Computed values

Formula & Space group & Method & Hill-averaged Poisson ratio & v$_L$ (polycrystal) [km s⁻¹] & Transverse elastic wave velocity in the polycrystal [km s⁻¹] & Debye temperature (elastic) [K] \\
\hline
Pd$_4$NiPt$_4$ intermetallic & I4/mmm, #139 & GGA-PBEsol & 0.362 & 4.548 & 2.113 & 291.5 \\